Calculated properties

Compound & Symmetry & Case & Method & Remark & Result \\
\hline
tantalum nitride (TaN) & P-62m & point defect He(i), lowest-energy site, He coordinated by 4 Ta and 6 N & r²SCAN & - & shortest He-Ta interatomic distance 1.97 Å; shortest He-N interatomic distance 2.26 Å; separation of the helium atom from the closest ideal He-neighboring tantalum lattice site 1.80 Å \\
α-cristobalite SiO2(101) with 4.9 single silanols per nm² & - & reaction O-H* + O-Hf(NEtMe)3* → (O)2Hf(NEtMe)2* + HNEtMe (later ligand exchange; following O-H* + Hf(NEtMe)4 → O-Hf(NEtMe)3* + HNEtMe; the grafted Hf is bonded to one O and one OH of the surface), 1.63 nm² cell & RPBE//r2SCAN+rVV10 & r2SCAN+rVV10 missed its lab check on barriers & activation energy (largest minimum-to-saddle rise) 0.08 eV \\
amorphous HfOF2 & - & top Hf atom (originally bonded to 6 F) carrying 1 I (the surface has 1 F fewer), 1.39 nm² cell & r2SCAN+rVV10 & one site of one small amorphous model & QTAIM charge of the Hf atom 2.73 e; Δz(Hf), outward positive 0.05 Å; bond length from the Hf atom to its nearest bonded surface atom 2.01 Å; residual coordination number of the Hf atom to the surface 5 \\
N on O's site near the interface of Al2O3 on Al0.25Ga0.75N(0001) & - & 2.9 Å into the amorphous Al2O3 from interface 2, the N face, (000-1), of Al0.25Ga0.75N against Al2O3, at a site bonded to 3 Al & r²SCAN & one site in one model; a metastable level in HSE06; not converged with the cell's size; its depth differs with its charge; the same calculation in HSE06 missed its lab check & energy of the +2/+1 transition level relative to the valence-band edge of Al0.25Ga0.75N 1.08 eV \\
β-silicon nitride & - & Si(N)-Hf(Si) pair, most stable geometry for each charge state & r²SCAN & the pair may not be bound; not checked against measurements & trap level Et − Ev (2-/-) 4.00 eV; rate of change with pressure of ET − EV for the (-1/-2) level 2 meV/GPa; shift per unit pressure of the (-1/-2) trap depth measured from the conduction band edge, EC − ET 12 meV/GPa \\
adsorbate-free Cu(110) surface & - & ordered monolayer of the thiol C4H10S (R-SH → RS* + ½ H2, R = butyl), 4.46 molecules/nm², 2 per cell & optB88-vdW on rev-vdW-DF2 geometries & not checked against measurements; without the metal adatoms that real thiolates bind; a thicker slab binds a little more weakly & SAM formation energy per molecule vs the unfunctionalized surface and gas-phase precursor (negative if exothermic) -1.92 eV \\
extra Mg atom in borosilicate glass with four B to 15 Si & - & total cell charge 0, mean over cells of the lowest-energy site & HSE06 on r2SCAN geometries & not checked against measurements; the glass is a bond-switching model & insertion energy relative to an isolated Mg atom -0.48 eV \\
gas-phase dissociative ionization e⁻ + Cu(nacnac)(OH2) → Cu(OH2)⁺ + nacnac + 2 e⁻ & - & nacnac: N,N'-dimethyl-2,4-pentanediiminato & PBE0-D3(BJ)//ωB97X-D3(BJ) & not checked against measurements & thermodynamic threshold energy at 0 K 9.89 eV \\